{"compound": "Ba₃Sr₂CaO₆", "space_group": "C2", "method": "MACE-MPA-0 (machine-learned potential)", "G_VRH [GPa]": 36.26, "modulus of elasticity (Hill average) [GPa]": 92.31, "highest phonon frequency at q = 0 for the cell used in the calculation [cm⁻¹]": 391.4, "mixing enthalpy with respect to C2/m Sr₅CaO₆ and C2/m Ba₅CaO₆ [meV per atom]": 16.66, "ν (Hill average)": 0.273, "polycrystalline longitudinal sound velocity [km s⁻¹]": 4.716}